- BaCaMo2N2 [P-4m2]: PBEsol bulk modulus 101 GPa